Calculated properties

Compound; System; Functional; Remark; Mean initial-state Be 1s binding energy shift of 3 atoms at 2.1 Å from the defect centre, relative to the pristine crystal [eV]; Mean initial-state Be 1s binding energy shift of 3 atoms at 2.8 Å from the defect centre, relative to the pristine crystal [eV]; Mean initial-state Be 1s binding energy shift of 2 atoms at 3.2 Å from the defect centre, relative to the pristine crystal [eV]; Mean initial-state Be 1s binding energy shift of 2 atoms at 3.4 Å from the defect centre, relative to the pristine crystal [eV]
bromellite (BeO); missing beryllium atom complexed with fluorine on the oxygen site, net charge -1 e; DFT-r2SCAN; "such values missed their lab check, which had only other elements; functionals differ on Be's initial-state shifts"; 0.10; -1.04; -1.07; -1.11